* CoI3 in R-3, sheet, 1 layer: r²SCAN+rVV10 E_f -0.4 eV atom⁻¹
* ordered Hg₀.₂₅Zn₀.₇₅S₀.₂₅Te₀.₇₅(010) surface in Amm2, orthorhombic, film thickness 17.0 Å: r²SCAN+rVV10 VBM depth below vacuum 5.4 eV
* Ca₃Cu₂Mn₂As₄ in P-3m1, trigonal, Ge(As) (3-fold site), 1 of 12 replaced: PBEsol+DMFT long-time d-shell moment in the paramagnet (maximum over sites) 3.917 Bohr magnetons, largest instantaneous d-electron local moment 4.014 Bohr magnetons
* ScHfCu in P4/nmm, (100) surface, 6.3 Å film: PBEsol E_vac − E_F 3.4 eV
* Ta₂Mo₃ in R-3m, rhombohedral, V(Ta) (q = 0), 35-atom supercell: HSEsol density of electronic states g(E) within roughly 0.4 eV on either side of the Fermi level 0.515 states/eV per atom
* Ba₂InO₃Cl(100) surface in P4/nmm, tetragonal, film thickness 6.3 Å: HISS computed minimum direct band gap 3.748 eV
* Y₁₅ScSi₁₆ in Fmm2, orthorhombic: PBEsol density of electronic states g(E) within roughly 0.4 eV on either side of the Fermi level 0.543 states/eV per atom
* ordered PtSe₁.₅Te₀.₅ in P2/m, monoclinic, Bi(Te), 1 of 4 replaced: r2SCAN density of electronic states g(E) within roughly 0.4 eV on either side of the Fermi level 0.236 states/eV per atom
* Ag₄Al₅(100) surface in I4/mmm, tetragonal, film thickness 4.3 Å: PBEsol (remark: doubtful) density of electronic states g(E) within roughly 0.2 eV on either side of the Fermi level 0.252 states/eV per atom
* InAu₂Sb in Pm, monoclinic, V(Au) (q = 0) (next to 2 Au, 4 In and 2 Sb), 32-atom cell, chemical potentials of the pure elements: PET-MAD-S 1.6 (machine-learned potential) (remark: doubtful: it relaxed to a cell whose proportions differ from the given one's by over 8%) E_f 0.4 eV
* ScTi₄Ir₅ in P4/mmm, tetragonal: PBEsol volume 15 Å3/atom
* ordered Sb₂Se₀.₅Te₂.₅ in Cm, monoclinic, I(Te) (site 3 of 5), 1 of 15 replaced: r²SCAN+D3(BJ) (remark: doubtful: it includes the strain energy of another functional's geometry) energy of substitution 0.0 eV
* NaSe in P63/mmc: GW (G0W0 from r²SCAN) computed minimum direct band gap 2.147 eV
* Pt4S3Se5, sheet: LDA (remark: doubtful) electron affinity χ 4.5 eV
* VSn₂S₂Se₄ in Cm, monoclinic, isolated sheet, 1L: r²SCAN+D3(BJ) E_vac − E_F 5.8 eV
* Mg2RhAu in P4/mmm: r2SCAN a-axis lattice constant 3.239 angstrom, unit-cell parameter c 6.073 angstrom
* Zn₈CdSe₉ in Cm, monoclinic, mid pair: rVV10+U (remark: doubtful: it includes the strain energy of another functional's geometry) E(pair) − E(isolated defects) -0.057 eV
* LaTiSi in P4/nmm, tetragonal: r2SCAN volume 23 Å3/atom
* KGeTe₃(001) surface in P-1, triclinic, film thickness 19.6 Å: r2SCAN surface formation energy 0.3 J/m2
* NbMnIrAl in F-43m, cubic: PBEsol E_f -0.5 eV atom⁻¹
* CaZn₂P₂(10-11) surface in P-3m1, trigonal, film thickness 6.1 Å: r2SCAN mean nearest-neighbor separation 2.426 angstrom, film thickness t from the outermost nuclear positions 5.780 angstrom, shortest interatomic distance 2.290 angstrom
* Sc₂HfRu₃ in P-3m1, trigonal, Pd(Ru) (next to 1 Hf and 7 Sc), 1 of 18 replaced: r2SCAN a-axis lattice constant 4.538 angstrom, unit-cell parameter c 11.10 angstrom, mean dopant–neighbour distance over the 8 closest atoms 2.816 angstrom, lattice volume change on a per-atom basis 0.392 %
* In₆NP₅ in Pmm2, orthorhombic, Fe(In) (site 4 of 4), 1 of 12 replaced: r²SCAN+rVV10 energy of substitution 1.2 eV
* TiPo(11-20) surface in P6₃/mmc, hexagonal, film thickness 3.7 Å: r²SCAN+D3(BJ)+SOC density of electronic states g(E) within roughly 0.4 eV on either side of the Fermi level 1.930 states/eV per atom
* FrAsSe3 in P21: PBEsol minimum optical phonon frequency ω_min at the Γ point (imaginary modes negative) 23.62 1/cm, average electronic part of the relative permittivity 6.842, long-wavelength refractive index n_∞ averaged over polarisation directions 2.616
* Ni2AlP in P21/c, (001) surface, 7.8 Å film: r2SCAN surface formation energy 2.0 J/m2
* PdNiCuIn₂ in P3m1, trigonal: HSE03 density of electronic states g(E) within roughly 0.4 eV on either side of the Fermi level 0.366 states/eV per atom
* SrMgZn2F8 in Cmmm, (010) surface, 10.6 Å film: PBEsol computed band gap 4.3 eV
* Sr₃Sc₂Cu₂O₅Se₂ in I4/mmm, tetragonal, V(Sc) (q = 0), 28-atom cell, chemical potentials of the pure elements: vdW-DF (remark: doubtful: it includes the strain energy of another functional's geometry) E_f 11.8 eV
* BaMg₂Si₂(100) surface in I4/mmm, tetragonal, film thickness 11.5 Å: HSE06 (remark: doubtful) density of electronic states g(E) within roughly 0.2 eV on either side of the Fermi level 0.237 states/eV per atom
* Sc₃Pt₂Sn₃ in P-62m, hexagonal: PET-OMat-S (machine-learned potential) E_f -0.9 eV atom⁻¹
* Gd2S3-type Sc2O3 in Pnma, (100) surface, 5.6 Å film: mBEEF computed minimum direct band gap 4.169 eV [experiment: bulk Sc2O3 (cubic, Ia-3): band gap 6.0 eV]